Simulation summary

Q: What does r2SCAN give for a Ga atom (bonded to 4 O at 1.78 to 1.92 Å) in non-crystalline In–Ga–Zn oxide with [In]:[Ga]:[Zn] = 1:1:4 (pristine, quenched model 3) (remark: such values missed their lab check; a learned potential made the glass)?
A: The quadrupole coupling C_Q of ⁷¹Ga is -23.1 MHz and the field-gradient asymmetry η is 0.85.

Task: estimate the HSE06 ΔSCF on r2SCAN+rVV10 geometries result for a Ta atom (in Cl3Ta; bonded to 3 Cl, and to 2 O of the surface) of the adsorbed product of the step O-H* + O-TaCl4* → (O)2TaCl3* + HCl (earlier: TaCl5 binds at O-H and loses Cl as HCl) on amorphous SiO2 with 4.1 OH per nm² (coverage 0.69 per nm²) (remark: not checked against measurements; one small patch, and a learned potential made the glass; the surface is metastable, as it has a lower form; the product may have lower forms; less sure for a transition metal in a compound).
Answer: core-level Ta 4f7/2 binding-energy shift (relative to Ta bonded to 5 Cl in gaseous TaCl5) -0.54 eV

Q: What does r2SCAN give for an O atom (bonded to 1 In, 2 Ga and 1 Zn; 3.55 Å from the defect) at interstitial H (charge -1; as H on metal; nearest metals Zn at 1.7 Å, Ga at 1.8 Å, Zn at 2.7 Å, Ga at 2.9 Å and Zn at 3.0 Å) in InGaZnO4 in the amorphous phase (remark: not checked against measurements; a learned potential made the glass; usually not the lowest form at this charge; without the cell's charged background, about 0.2 eV higher per unit of positive charge; with the core hole its sign may differ)?
A: The initial-state O 1s binding-energy shift (relative to its element's mean in the defect-free film) is 0.44 eV and the initial-state O 1s binding-energy shift (relative to the same atom without the defect) is -0.01 eV.

Q: What does r2SCAN give for an O atom (bonded to 1 Ga and 2 Zn; 2.49 Å from the defect) at an O vacancy holding one H (charge -1; as H on metal; the missing O was bonded to 2 Ga and 1 Zn; nearest metals Ga at 1.9 Å, Zn at 1.9 Å, Ga at 2.4 Å, Zn at 3.2 Å and Ga at 3.3 Å) in Ga-Zn-O in the amorphous phase (Ga:Zn at. ratio 1:1) (remark: not checked against measurements; a learned potential made the glass; metals trap two of the electrons, and in HSE06 such forms are almost never as stable as charge +1; without the cell's charged background, about 0.2 eV higher per unit of positive charge; with the core hole its sign may differ)?
A: The initial-state O 1s binding-energy shift (relative to its element's mean in the defect-free film) is -0.85 eV and the initial-state O 1s binding-energy shift (relative to the same atom without the defect) is -0.07 eV.

Q: What does r2SCAN+rVV10 give for the etch step (*Si)Si(OH)3 + HF(g) → *SiH + SiF(OH)3(g) (HF breaking the last Si-Si back bond; once the site has reacted with 2 H2O) on Si(100)-(2×1) slab fully H-capped at the dimers, one H per dimer atom (1.18 nm² supercell) (remark: this method missed its lab check on barriers)?
A: The activation barrier (from the adsorbed state) is 1.44 eV, the transition-state energy (relative to the separated reactants) is 0.94 eV and the reverse barrier (from the adsorbed products) is 2.92 eV.

Q: What does RPBE on r2SCAN+rVV10 geometries give for the Ru/o-Hf0.5Zr0.5O2/Ru stack in short circuit ((111)-oriented Pca2_1 film, (0001)-oriented metal) (6 cation planes thick, ordered alloy, hcp Ru strained to fit the film, abrupt single-domain model, polarization counted from cubic fluorite, with 1/2 O removed and 1/2 N added for each outermost cation at its top interface, polarized toward the top interface) (remark: not checked against measurements)?
A: The shift of the top interface's electron barrier from the stoichiometric interface's is -0.35 eV.

Task: estimate the PBEsol result for tetragonal (P42/nmc) ZrO2 with Sc on 6.25% of the cation sites and compensating vacancies on 1.56% of the O sites (clamped to the polar phase's (111) plane at +1% biaxial strain, in its own lowest orientation, one quasi-random Zr30Sc2O63 cell) (remark: not checked against measurements).
Answer: shortest edge of the pseudocubic cell 5.086 Å, middle edge of the pseudocubic cell 5.090 Å and longest edge of the pseudocubic cell 5.186 Å

Q: What does DD-RSH-CAM give for Ru_{Mg} in rutile magnesium fluoride (P42/mnm) (remark: this charge state isn't settled)?
A: The distance from the Ru atom to its nearest neighbour, F (charge +4) is 1.82 Å, the displacement of the Ru atom from the lattice site (charge +4) is 0.01 Å, the distance from the Ru atom to its nearest neighbour, F (charge +2) is 1.86 Å, the displacement of the Ru atom from the lattice site (charge +2) is 0.01 Å, the distance from the Ru atom to its nearest neighbour, F (charge +1) is 1.96 Å and the displacement of the Ru atom from the lattice site (charge +1) is 0.00 Å.